DFT results

DFT (r2SCAN) predicts that NiAl2Si (P-3m1) has a Ni 3d PDOS at E_F (states/eV/Ni atom) of 0.21, an Al 3p PDOS at E_F (states/eV/Al atom) of 0.18 and a Si 3p PDOS at E_F (states/eV/Si atom) of 0.20.
r2SCAN+rVV10 predicts that Cs2Y6N2Te7 (C2/m) has an enthalpy of formation of -1.77 eV/atom.
r2SCAN+rVV10 shifted to the HSE06 gap gives Ba2CaAl2As4 (C2/m) a refractive index n (λ → ∞) of 3.03, an optical dielectric constant of 9.18, an index of refraction at 589 nm of 3.64, a long-wavelength birefringence of 0.096, an optical birefringence at 589 nm of 0.637 and a direct optical absorption onset E_onset at 1 μm⁻¹ of 1.34 eV.
DFT (r2SCAN) predicts that NdCuIn (P-62m) has an occupation n_5d per Nd atom of 2.3, a centre of gravity of the occupied Nd 5d states with respect to the Fermi energy of -1.97 eV, an occupation n_3d per Cu atom of 9.7, a centre of gravity of the occupied Cu 3d states with respect to the Fermi energy of -3.16 eV, an occupation n_5s per In atom of 1.2 and a centre of gravity of the occupied In 5s states with respect to the Fermi energy of -5.68 eV.
DFT (r2SCAN) predicts that LiRh(SO4)2 (C2/m) has an energy above hull (E_hull) of 0.0 meV per atom, an E_coh of 4.43 eV/atom and a ρ of 3.79 g cm⁻³.
r2SCAN+rVV10 predicts that Cs2ScInBr6 (R-3) has an elastic modulus c11 of 26.8 GPa, an elastic modulus c12 of 20.9 GPa, an elastic modulus c13 of 16.0 GPa, an elastic modulus c33 of 18.2 GPa, an elastic modulus c44 of 6.4 GPa and an elastic modulus c14 of -1.8 GPa.
DFT (r2SCAN) predicts that Sr2Rh3 (Cmce) has an elastic modulus c11 of 119 GPa, an elastic modulus c12 of 58.1 GPa, an elastic modulus c13 of 80.5 GPa, an elastic modulus c22 of 94.6 GPa, an elastic modulus c23 of 50.9 GPa and an elastic modulus c33 of 117 GPa.
DFT (r2SCAN) predicts that BaCaSn3 (P42/mmc) has a DOS at the Fermi level of 0.33 per eV per atom.
DFT (r2SCAN) predicts that RbK(OH)Cl (P21/m) has a mean atoms-in-molecules (AIM) charge on Rb of 0.85 e, a mean atoms-in-molecules (AIM) charge on K of 0.85 e, a mean atoms-in-molecules (AIM) charge on O of -1.34 e, a mean atoms-in-molecules (AIM) charge on H of 0.49 e and a mean atoms-in-molecules (AIM) charge on Cl of -0.85 e.
r2SCAN+U shifted to the HSE06 gap gives NaCrF6 (P-1) a refractive index n (λ → ∞) of 1.65, an optical dielectric constant of 2.74, an index of refraction at 589 nm of 1.71, a long-wavelength birefringence of 0.026, an optical birefringence at 589 nm of 0.034 and a reciprocal dispersive power of 14.
DFT (r2SCAN) gives MgTi2C (P63/mmc) a compression modulus of 103 GPa.
r2SCAN+rVV10 gives AmBrCl2 (Pm) a hole eff. mass (b direction) of 4.5 m_e, a valence-band hole effective mass at an angle of 10° to the reciprocal axis c* of 7.0 m_e and a hole eff. mass (10° from a) of 22 m_e.
r2SCAN+U predicts that KMn6(P3O10)(P2O7)2 (P21/m) has a zz component of the K electric-field-gradient tensor in its principal axis system of -1.36 ×10²¹ V/m², an asymmetry parameter η of the K EFG tensor of 0.35, a modulus of the potassium nuclear quadrupole coupling e²Qq/h of 1.98 MHz and a maximum potassium nuclear quadrupole resonance (NQR) frequency of 1.01 MHz.
r2SCAN+U predicts that Sr3CaCoO6 (R-3c) has a theoretical V(∂E_g^dir/∂V) of 2.75 eV, a d ln M/d ln V of 1.49 and a modulus of hydrostatic compression of 113 GPa.
r2SCAN+rVV10 gives CuUBr6 (C2) a hole eff. mass (14° from [101]) of 10 m_e, a hole eff. mass (b direction) of 17 m_e and a hole eff. mass (12° from [10−1]) of 24 m_e.
DFT (r2SCAN) predicts that Mg2VIr3 (Cmmm) has a L* of 81, a CIELAB a* of 1, a CIE 1976 b* coordinate of -3 and a CIE 1976 a,b chroma of 3.